DFT results

[r2SCAN+rVV10//rev-vdW-DF2] CuAl (space group C2/m), (001) surface, outer planes as cut: Cu/Cu/Al/Al at depths of 0.0/0.1/1.3/1.5 Å, axes: 12.1 × 4.1 × 6.9 Å (remark: not checked against measurements): work function Φ = 4.47 eV
[r2SCAN+rVV10] otherwise Cl-covered Si(001)-2×1 with rebonded SB steps, reaction Cl* + H* → HCl(g) (recombinative desorption) at two neighbouring rebonded atoms at a step's foot (Si-Cl and Si-H), 4.73 nm² cell (remark: the saddle may be that of another motion): d(Cl–H) at the TS (bond formed) = 1.29 Å, d(Si–H) at the TS (bond cleaved) = 3.76 Å, d(Si–Cl) at the TS (bond cleaved) = 2.54 Å, lower limit of the transition-state imaginary frequency = 257 cm-1
[harmonic transition-state theory on optB88-vdW//rev-vdW-DF2] CCHCHCO* fragmentation step giving CHCHC* + CO* on an Ru(0001) slab (remark: the same calculation in rev-vdW-DF2 missed its lab check on barriers; the saddle is mainly another motion than the bond's breaking): log10 of the forward rate constant in s⁻¹ at 200 °C = 5.5, log10 of the forward rate constant in s⁻¹ at 300 °C = 6.9, log10 of the forward rate constant in s⁻¹ at 400 °C = 7.8, log10 of the reverse rate constant in s⁻¹ at 300 °C, per site at unit coverages = 2.1
[LC-ωPBE-D3(BJ)/SMD//B3LYP-D4] aqueous-phase rupture of the Zr–N linkage in Zr(OH)3-NH2, a molecular model of surface-oxidised zirconium nitride, by water alone, +3 explicit H2O, pure H2O, hydrolysis (remark: this method missed its lab check; includes the metal's uptake of water; the metal may hold too few waters): Gibbs energy change ΔG for forming the prereaction complex from the separated reactants at 25 °C = -102.8 kJ/mol, Gibbs free energy of activation for Zr–N bond cleavage at 25 °C relative to the separated reactants = -54.2 kJ/mol, Gibbs energy ΔG of the post-reactive complex relative to the reactants at infinite separation (25 °C) = -79.7 kJ/mol
[transition-state theory on rev-vdW-DF2//r2SCAN+rVV10 (no better than guessing on published processes)] bare TiN(100) versus amorphous SiO2 with 4.1 OH per nm², initial uptake of MoCl5 after the inhibitor (tert-butyl)(dimethylamino)dimethylsilane (100 Pa; a layer with a one-molecule gap in each cell wherever it stays), precursor at 10 Pa (remark: this method missed its lab check on sticking probabilities; first steps on ideal surfaces, not a film's selectivity; one patch of a glass that a learned potential made; the slab has a lower form; this approach missed its lab check on selectivity): log10 of the uptake rate ratio, TiN(100) versus SiO2, 250 °C = 7.2
[RPBE//rev-vdW-DF2] SiO adsorbed on the Al/Co-terminated CoAl(110) surface (remark: the same calculation in rev-vdW-DF2 missed its lab check on binding energies): G_ads (harmonic), 10 Pa, 200 °C = -0.88 eV, G_ads (harmonic), 10 Pa, 300 °C = -0.63 eV, G_ads (harmonic), 10 Pa, 400 °C = -0.38 eV
[optB88-vdW//rev-vdW-DF2] surface-bound CH3C on (210)-oriented HfSi (silicon termination, axial lengths b < c < a) (remark: the same calculation in rev-vdW-DF2 missed its lab check): formation energy with CH4(g) and H2(g) as reference states = 1.62 eV
[harmonic transition-state theory on rev-vdW-DF2] reaction Co(CH2CHCH2)(CO)3* + H* → Co(CO)3* + CH3CHCH2* on Si-terminated CoSi2(111) (remark: this method missed its lab check on barriers; an adsorbed state has a lower form, perhaps behind a barrier; the path may rise further; a lower path, on which other bonds change too, may exist; only an estimate, as no saddle converged): log10 k_fwd (s⁻¹ per site, unit coverages) at 200 °C = 2.8, log10 k_fwd (s⁻¹ per site, unit coverages) at 300 °C = 4.5, log10 k_fwd (s⁻¹ per site, unit coverages) at 400 °C = 5.7
[r2SCAN-D4/SMD//B3LYP-D4] the aqueous oxidation of the Ge-Te bond of GeH2(OH)-TeGeH3 (a cluster model of GeTe) by H2O2, 3 further explicit waters, etchant at 1 mol/L, multistep oxidation (remark: this method missed its lab check; B3LYP-D4 and ωB97M-V disagree, so the saddle may be misplaced): activation free energy at 25 °C (largest rise from the reactants or any earlier minimum) = 55.4 kJ/mol, log10(k_Eyring/s⁻¹) per bond at 25 °C with 1 mol/L etchant = 3.1
[ωB97M-V//ωB97X-D3(BJ)] the gas-phase dissociative ionization e⁻ + Hf(OMe)4(OH2) → Hf(OMe)4⁺ + H2O + 2 e⁻ (remark: not checked against measurements): thermodynamic threshold (T = 0 K) = 9.56 eV
[LAK on r2SCAN geometries] amorphous In-Ga-Zn oxide (In:Ga:Zn = 3:1:2), In atom (bonded to 5 O; 2.60 Å from the defect) at interstitial H (charge -1; as a hydroxyl; nearest metals Zn at 2.4 Å, Zn at 2.4 Å, Zn at 2.6 Å, In at 2.6 Å and In at 2.7 Å) (remark: such values missed their lab check, which had only other elements; a learned potential made the glass; it may ionize in a larger cell; metals trap two of the electrons, and in HSE06 such forms are almost never as stable as charge +1): ¹¹⁵In NMR quadrupolar coupling parameter C_Q = 163 MHz
[PBE0-D3(BJ)//ωB97X-D3(BJ)] the gas-phase dissociative ionization e⁻ + MoO2Cl2(OMe2) → MoO2Cl2⁺ + Me2O + 2 e⁻ (remark: not checked against measurements): thermodynamic threshold (T = 0 K) = 11.89 eV
[r2SCAN] a-In-Ga-Zn-O (In:Ga:Zn = 3:2:1) containing an O_i defect, at a site where it rests at charge 0 as a peroxide ion, with O bonded to In at 2.35 Å, In at 2.38 Å, In at 2.44 Å, and O bonded to In at 2.13 Å, In at 2.17 Å, In at 2.43 Å (remark: a learned potential made the glass; not checked against measurements, and a related check on crystals missed; the RPA puts such levels lower in energy; one site in one model): (0/2−) thermodynamic transition level below the conduction band edge = 0.81 eV
[r2SCAN+rVV10] trisilylamine adsorbed on a free sheet of graphene, not dissociated, surface concentration 0.77E14 cm-2 (remark: not checked against measurements): ΔE_ads (negative means binding) = -0.50 eV
[PBEsol at r2SCAN's lattice] monoclinic HfO2 (space group P2_1/c, monoclinic), silicon–nitrogen defect pair (Si_Hf–N_i), q = +3, point group C1: mean separation of the defect's nitrogen atom from 2 neighbouring oxygen atoms = 1.374 Å, mean separation of the defect's silicon atom from 3 neighbouring oxygen atoms = 1.738 Å
[r2SCAN] amorphous In-Ga mixed oxide with a molar In-to-Ga ratio of 1:2, Ga atom (bonded to 4 O at 1.80 to 1.93 Å), quenched structure 2, no defects (remark: such values missed their lab check; a learned potential made the glass): ⁷¹Ga quadrupole coupling constant (C_Q) = 23.8 MHz, asymmetry parameter of the nuclear quadrupole interaction = 0.48
[rev-vdW-DF2//r2SCAN+rVV10] amorphous Si3N4 with surface densities of 4.3 NH2 and 4.3 NH per nm², reaction N-H* + Ru(EtCp)2 → N-Ru(EtCp)* + EtCpH (Ru(EtCp)2 = bis(ethylcyclopentadienyl)ruthenium) at a full inhibitor layer of HCOOH (bound by HCOOH + NH2* → CHO2* + NH3; 4.3 per nm²), 1.16 nm² periodic slab model (remark: not checked against measurements; its edge-sharing tetrahedra may be unusually reactive; one patch of a glass that a learned potential made; the slab has a lower form): ΔE‡ relative to the separated reactants = 1.84 eV, E_TS − E_IS, with the adsorbed state as initial state (IS) = 2.82 eV, inhibitor-induced shift in transition-state energy (inhibited minus uninhibited surface, each at its best site) = 0.22 eV, reaction energy before product desorption, relative to the separated reactants = 0.89 eV, E(separated products) − E(separated reactants) = 2.17 eV
[RPBE//rev-vdW-DF2] CH3CH2CH2(a) → CH3CHCH2(a) + H(a) on the Ir(111) facet (remark: not checked against measurements): ΔE_rxn (species adsorbed separately) = -0.20 eV
[r2SCAN+rVV10] organosilicate glass (SiCOH) with one methyl group to three Si (modelled as Si30C10O55H30), one NH3 molecule, at one cell's bottleneck, centred 1.92 Å from the nearest atom of the undisturbed glass, closest contact N to H 2.20 Å (remark: not checked against measurements; the glass is a bond-switching model): permeation activation energy E_P (maximum along the most favorable pathway through the glass, measured from the free gas) = -0.09 eV, migration energy E_m (deepest site to the peak of the lowest-barrier path across the glass) = 0.29 eV, zero-point vibrational energy correction to the permeation barrier height = 0.06 eV
[PBE0-D3(BJ)] gaseous Ni(allyl)(hfac), hfac: hexafluoroacetylacetonato: shortest Ni-C distance, centre to ligand = 1.963 Å, longest nickel-carbon distance from centre to ligand = 1.977 Å, central-atom-to-ligand Ni-O distance = 1.874 Å, IAO partial charge of the central Ni atom = 0.87 e, atoms-in-molecules (AIM) charge of the central Ni atom = 0.81 e
[rev-vdW-DF2] adsorbed CH3N on Ni–Si-terminated NiSi(010) (lattice constants ordered b < a < c): d_min(N–Si), adsorbate N to surface Si = 1.82 Å, d_min(N–Ni), adsorbate N to surface Ni = 2.24 Å, carbon–hydrogen bond length in the adsorbate = 1.10 Å, carbon–nitrogen bond length in the adsorbate = 1.48 Å
[transition-state theory on optB88-vdW//r2SCAN+rVV10 (no better than guessing on published processes)] bare C54-TiSi2(001) surface relative to amorphous HfO2 (OH density 6.7 nm⁻²), initial uptake of MoO2Cl2 after the inhibitor (dimethylamino)trimethylsilane (100 Pa; a layer with a one-molecule gap in each cell wherever it stays), P_prec = 10 Pa (remark: r2SCAN+rVV10 missed its lab check on sticking probabilities; first steps on ideal surfaces, not a film's selectivity; one patch of a glass that a learned potential made; the slab has a lower form; this approach missed its lab check on selectivity): log10 of the uptake rate ratio, TiSi2(001) versus HfO2, 250 °C = 0.0
[B3LYP-D4/C-PCM] the aqueous cleavage of the Si-O bond of Si(CH3)(OH)2-OSiH3 (a cluster model of a low-k organosilicate) by water (helped by HF), 3 further explicit waters, etchant at 1 mol/L, direct path with no adduct (remark: this method missed its lab check): Gibbs free energy rise ΔG (25 °C, between the two barrier-defining points of ωB97M-V) = 103.5 kJ/mol
[HSE06 on r2SCAN geometries] amorphous Ga-Zn mixed oxide with a molar Ga-to-Zn ratio of 1:1, Zn atom (bonded to 4 O at 1.89 to 2.46 Å), quenched structure 1, no defects (remark: such values missed their lab check; a learned potential made the glass): C_Q (e²qQ/h) of ⁶⁷Zn = 43.9 MHz
[r2SCAN+rVV10] AlN(10-10) with 1 ML NH2 atop surface Al and 1 ML H atop surface N (one per site), band of the wag of NH2 bonded to Al and Hf (mixed with the twist of NH2 bonded to Al and Hf; one mode per cell) at the reacting site after the step N-H* + HfCl4 → N-HfCl3* + HCl, slab model with a cell area of 0.9 nm² (remark: not checked against measurements; noisy force constants; the product may have lower forms): I_IR per cell (E ⊥ surface) = 38 km/mol
[a collision-limit estimate on ωB97M(2)//PBE0-D3(BJ)] the gas-phase reaction AlCl2(OH) → AlCl2 + OH (remark: not checked against measurements): log10 of an upper bound on the high-pressure rate constant in s⁻¹ at 200 °C = -40.6, log10 of an upper bound on the high-pressure rate constant in s⁻¹ at 300 °C = -30.4, log10 of an upper bound on the high-pressure rate constant in s⁻¹ at 400 °C = -23.3
[HSE06] O vacancy near the amorphous HfO2/amorphous InGa3Zn2O8 interface, at a depth of 4.2 Å in amorphous HfO2 from interface 2, 3-fold coordinated by Hf (remark: one site in one model; shallow levels aren't counted; a lower structure may be missing): stable charge q between the valence and conduction band edges of a-InGa3Zn2O8 = 2 e
[B2GP-PLYP-D3(BJ)//ωB97X-D3(BJ)] gas-phase dissociative electron attachment e⁻ + ZnEt(OEt) → Zn(OEt)⁻ + C2H5 (remark: not checked against measurements): thermodynamic threshold (T = 0 K) = 1.25 eV
[r2SCAN+rVV10] H-covered Si(001)-2×1, reaction Cl(g) + H* → HCl(g) (abstraction by a radical) at a surface Si atom, 2.36 nm² simulation cell (remark: an electron probably moves on adsorption; other bonds change too; the surface has already gained unpaired spins): zero-point correction to E_ads before reaction = 0.04 eV
[ωB97M-V//ωB97X-D3(BJ)] gaseous W(CO)5(CNMe), name: pentacarbonyl(methyl isocyanide)tungsten: positive-ion energy change on relaxing from the neutral's geometry = -0.21 eV
[r2SCAN] TiN (space group Fm-3m, cubic), tensile axis ∥ [221], all other σ_ij = 0: [1-10] lateral strain at a longitudinal tensile strain of 1% = -0.3 %, [1-10] lateral strain at a longitudinal tensile strain of 2.5% = -0.7 %, [1-10] lateral strain at a longitudinal tensile strain of 5% = -1.3 %, [1-10] lateral strain at a longitudinal tensile strain of 7.5% = -1.8 %, [1-10] lateral strain at a longitudinal tensile strain of 10% = -2.2 %, [1-10] lateral strain at a longitudinal tensile strain of 12.5% = -2.7 %
[PBE0-D3(BJ)/SMD//B3LYP-D4] aqueous cleavage of the Sb-O bond of Sb(OH)2-OSb(OH)2 (a cluster model of the native oxide of a III-V compound of Sb) by H3PO4, associative pathway, 3 additional explicit waters, etchant concentration 1 mol/L (remark: this method missed its lab check; no saddle was found, so a constrained structure stands in for it): free energy of the second transition state (Sb–O bond breaking) relative to the isolated reactants at 25 °C = 3.5 kJ/mol